gas-phase reaction Nb(OH)F4 + H2O → Nb(OH)2F3 + HF by transition-state theory with Eckart tunneling on ωB97M-V//ωB97X-D3(BJ) (remark: this method missed its lab check on rates) -> log10 of the per-collision reaction probability at 100 °C in the high-pressure limit -6.0, log10 of the per-collision reaction probability at 200 °C in the high-pressure limit -5.7, log10 of the per-collision reaction probability at 300 °C in the high-pressure limit -5.5, log10 of the per-collision reaction probability at 400 °C in the high-pressure limit -5.4